Within r²SCAN+rVV10, the Ti3Al (10-10)/TiAl3 (101) interface is found to have an ideal work of separation of 3.89 J/m², a d_min (film–substrate) of 2.56 angstrom and a contact potential difference of -0.90 eV.

the Sm (0001)/ZnSiO3 (110) interface was studied in r²SCAN+rVV10, where its d_min (film–substrate) equals 2.34 angstrom and its interface dipole Δ equals -1.58 eV.

Within r²SCAN with HSE06 band edges, Ge (111) contacted by PtAl2 (remark: this method failed its lab check) is found to have an electron injection barrier of 0.68 eV and a hole injection barrier of -0.02 eV.

Within r²SCAN, largely disordered AlZr on top of ZrO2 (remark: a learned potential made the glass) is found to have a work function of the metal surface exposed by separating the interface of 3.594 eV and a rigid work of separation of 3.649 J/m².

Within r²SCAN with hybrid band edges, the 4H-SiC–BScO3 interface (remark: a learned potential made the glass; this method failed a lab check: barrier for electrons) is found to have a conduction-band offset ΔEc (barrier for electrons) of 1.554 eV.

the Mo5Si3 (100)/OsSi (100) interface was studied in r²SCAN+rVV10 (remark: this method failed a lab check: work of separation), where its ideal work of separation equals 4.53 J/m².

Fd-3m Ca2Ta2O7(110) on C2/c LiTa3O8(110) was studied in r²SCAN+rVV10, where its ideal work of separation equals 1.19 J/m², its d_min (film–substrate) equals 1.92 angstrom and its interface dipole Δ equals -2.38 eV.

substitutional Sb on the Ge site at the GaAs/Ge(001) interface (1.55 × 10¹⁴ atoms per square centimeter) was studied in HSE06, where its site energy w.r.t. the main interface site (substitutional, bulk-like Ge) equals 0.09 eV, its E_rel (substitutional, Ge atomic layer 3, main interface site = 0) equals 0.04 eV and its relative energy (Ge site in the 2nd Ge atomic layer vs. main interface site) equals 0.00 eV.